Computed values

Compound	Symmetry	Case	Method	Remark	Result
InPS$_{3}$Se	P1, no. 1	+3% uniaxial strain along [001]	GW (G0W0@HSE06)	-	calculated E$_{g}$ 3.73 eV
Ti$_{3}$Mo$_{2}$	R$\bar{3}$m, no. 166	-	PBEsol	-	electrical resistivity at 300 K 46.7 μΩ-cm
Sc$_{2}$HfIn$_{3}$	P4/mmm, no. 123	-	PBEsol	-	resistivity–mean free path product in the basal plane 12.22 10⁻¹⁶ Ω m²; (ρλ)_c 23.86 10⁻¹⁶ Ω m²; ν (Hill average) 0.264; v$_{L}$ (polycrystal) 4.295 km s⁻¹; transverse elastic wave velocity in the polycrystal 2.432 km s⁻¹; Debye temperature derived from elastic moduli 290.8 K
Sr2ThCu2S5	C2/m	-	PBEsol	doubtful	one-third of the trace of the high-frequency dielectric tensor 7.421; static refractive index n(0) averaged over directions 2.724
V$_{2}$TaMoSi$_{4}$	Pmm2, no. 25	-	TPSS	-	enthalpy of formation -0.32 eV atom⁻¹
anatase TiO$_{2}$	I4$_{1}$/amd, no. 141	+3% shear strain between [001] and [100]	r²SCAN	doubtful: the differences between the cells may be largely numerical noise or rounding	lowest zone-center optical phonon frequency (negative if imaginary) 137.8 cm-1
MoN$_{2}$F$_{4}$	P$\bar{1}$, no. 2	+1.6% uniaxial strain along [100]	rVV10	-	highest spin magnetic moment among all atomic sites 1.196 μ_B; strain-induced change in total energy 1.595 meV per atom; applied uniaxial stress (σ > 0 for tension) 2.004 GPa
Cs$_{2}$ThCl$_{5}$I	I4mm, no. 107	-	HISS	-	calculated E$_{g}$ 5.51 eV
K$_{2}$CdO$_{2}$	I4/mmm, no. 139	-	PBEsol	-	CBM effective mass 0.70 m0
spinel MgIn$_{2}$O$_{4}$	Fd$\bar{3}$m, no. 227	-	HSE06	-	calculated E$_{g}$ 3.55 eV
Ti2Mo2Ru	I4/mmm	-	r²SCAN	-	V/N 15.2 Å^3/atom
Au$_{6}$TaNbS$_{8}$	P$\bar{4}$m2, no. 115	-	r²SCAN	-	orientationally averaged effective hole mass (harmonic average) 0.513 m0; largest normal-mode wavenumber at the simulation cell's Brillouin-zone center 383.7 cm-1
Cd2Zn4Se4STe	P1	-	r2SCAN+D3(BJ)-ATM	-	orientationally averaged effective hole mass (harmonic average) 0.317 m0
BaCaIrAgN	Imma, no. 74	+0.5% biaxial strain in the (001) plane	r²SCAN	-	V/N 22.5 Å^3/atom
NaAlPoTe	Ima2	-	vdW-DF-C09	-	mixing enthalpy with respect to I4/mcm NaAlPo$_{2}$ and I4/mcm NaAlTe$_{2}$ 3.488 meV per atom
AuInGe2O6	R3	-	SCAN+rVV10	-	electronic density of states near the Fermi level (within about 0.2 eV) 0.264 states/eV per atom